DFT results

Pb2TiSnO6 (space group Amm2), neutral O vacancy (site 4 of 5), 30-atom cell, from the pure elements | PBEsol | E_f: 3.43 eV
TiN | SCAN | calculated electronic band gap: 0.00 eV [experiment: band gap = 0 eV (rock-salt (B1), a metal, no gap)]